## L12 Fe$_{3}$Ga
PBEsol+DMFT results
maximum dynamically screened moment of a d shell in the paramagnetic state: 1.772 Bohr magnetons
largest equal-time local magnetic moment of any d shell: 2.322 Bohr magnetons

## NbO [Pm-3m], Li substituting for Nb, 16.7% Li
PBEsol+DMFT results
maximum dynamically screened moment of a d shell in the paramagnetic state: 0.121 Bohr magnetons
largest equal-time local magnetic moment of any d shell: 1.576 Bohr magnetons

## MnCo$_{5}$Ga$_{4}$ (110) surface [P4/mmm, No. 123], slab thickness = 4.0 Å
PBEsol+DMFT results
maximum dynamically screened moment of a d shell in the paramagnetic state: 3.663 Bohr magnetons
largest equal-time local magnetic moment of any d shell: 3.806 Bohr magnetons

## Y2Fe3Si [P63/mmc], (10-10) surface, 4.4 Å film
PBEsol+DMFT results
maximum dynamically screened moment of a d shell in the paramagnetic state: 2.322 Bohr magnetons
largest equal-time local magnetic moment of any d shell: 2.569 Bohr magnetons

## Ni$_{2}$B$_{2}$ClF$_{9}$ [P1, No. 1], close dopant pair
PBEsol+DMFT results
remark: not the ground state
maximum dynamically screened moment of a d shell in the paramagnetic state: 1.939 Bohr magnetons
largest equal-time local magnetic moment of any d shell: 1.954 Bohr magnetons

## CrCuAl (001) surface [P4/nmm, No. 129], slab thickness = 8.4 Å
PBEsol+DMFT results
maximum dynamically screened moment of a d shell in the paramagnetic state: 0.282 Bohr magnetons
largest equal-time local magnetic moment of any d shell: 1.973 Bohr magnetons
mass enhancement m*/m: 1.275

## W$_{2}$MoSiC$_{4}$ [P3m1, No. 156]
PBEsol+DMFT results
maximum dynamically screened moment of a d shell in the paramagnetic state: 0.190 Bohr magnetons
largest equal-time local magnetic moment of any d shell: 1.760 Bohr magnetons

## MoRhCo$_{2}$ (11$\bar{2}$0) surface [P3m1, No. 156], slab thickness = 4.0 Å
PBEsol+DMFT results
maximum dynamically screened moment of a d shell in the paramagnetic state: 1.643 Bohr magnetons
largest equal-time local magnetic moment of any d shell: 1.896 Bohr magnetons
mass enhancement m*/m: 4.075

## V$_{3}$Co$_{4}$Ga [Fmmm, No. 69]
PBEsol+DMFT results
maximum dynamically screened moment of a d shell in the paramagnetic state: 0.675 Bohr magnetons
largest equal-time local magnetic moment of any d shell: 1.938 Bohr magnetons
mass enhancement m*/m: 2.040

## FeGa [R$\bar{3}$m, No. 166], Si substituting for Fe (Si$_{Fe}$) (site 1 of 3), 1 out of 13
PBEsol+DMFT results
maximum dynamically screened moment of a d shell in the paramagnetic state: 1.267 Bohr magnetons
largest equal-time local magnetic moment of any d shell: 2.065 Bohr magnetons

## MnFeAl$_{2}$ (100) surface [I$\bar{4}$m2, No. 119], slab thickness = 3.6 Å
PBEsol+DMFT results
maximum dynamically screened moment of a d shell in the paramagnetic state: 3.071 Bohr magnetons
largest equal-time local magnetic moment of any d shell: 3.320 Bohr magnetons

## Zr$_{2}$VAuN [P4/mmm, No. 123], Cr substituting for vanadium (Cr$_{V}$), 25% Cr doping
PBEsol+DMFT results
maximum dynamically screened moment of a d shell in the paramagnetic state: 2.615 Bohr magnetons
largest equal-time local magnetic moment of any d shell: 3.123 Bohr magnetons

## CaV$_{3}$Sb$_{4}$ [Fmmm, No. 69], W substituting for vanadium (W$_{V}$) (site 1 of 2), 1 out of 12
PBEsol+DMFT results
maximum dynamically screened moment of a d shell in the paramagnetic state: 0.620 Bohr magnetons
largest equal-time local magnetic moment of any d shell: 2.020 Bohr magnetons

## β-Nb2C [P-31m], B substituting for C (site 1 of 2), 16.7% B
PBEsol+DMFT results
maximum dynamically screened moment of a d shell in the paramagnetic state: 0.045 Bohr magnetons
largest equal-time local magnetic moment of any d shell: 1.696 Bohr magnetons

## Mg2VBr6 [C2/m], sheet, 2 layers
PBEsol+DMFT results
maximum dynamically screened moment of a d shell in the paramagnetic state: 2.990 Bohr magnetons
largest equal-time local magnetic moment of any d shell: 3.072 Bohr magnetons

## Ti3MoRuCo [P4mm], neutral Ti vacancy (next to 4 Co, 4 Ru and 6 Ti), 24-atom cell
PBEsol+DMFT results
maximum dynamically screened moment of a d shell in the paramagnetic state: 0.255 Bohr magnetons
largest equal-time local magnetic moment of any d shell: 1.785 Bohr magnetons